gas-phase reaction Li(hfac) → Li + hfac, hfac: hexafluoroacetylacetonato by PBE0-D3(BJ) (remark: not checked against measurements) => BDE_298 518.5 kJ mol⁻¹, ΔS(298 K, 1 bar) for the reaction 144 J/(mol K)
gas-phase reaction Ga(NMe2)(OiPr)2 → Ga(NMe2)(OiPr) + OiPr by PBE0-D3(BJ) (remark: not checked against measurements) => BDE_298 356.3 kJ mol⁻¹, ΔS(298 K, 1 bar) for the reaction 195 J/(mol K)
gas-phase reaction WO2(OiPr)2 → WO2(OiPr) + OiPr by r²SCAN-D4//PBE0-D3(BJ) (remark: not checked against measurements) => BDE_298 447.3 kJ mol⁻¹
gas-phase reaction AlF(OH)2 → Al(OH)2 + F by ωB97M-V//PBE0-D3(BJ) (remark: not checked against measurements) => BDE_298 657.3 kJ mol⁻¹, ΔG_rxn at 298 K and 1 bar 618 kJ mol⁻¹, ΔG_rxn at 500 K and 1 bar 590 kJ mol⁻¹, ΔG_rxn at 700 K and 1 bar 563 kJ mol⁻¹